compound & symmetry & method & density of states within about 0.2 eV of the Fermi level [states/eV per atom] & mean Fermi velocity [10⁵ m/s] \\
\hline
cubic MoTa₃ & #225 & DFT-PBEsol & 1.045 & 6.214 \\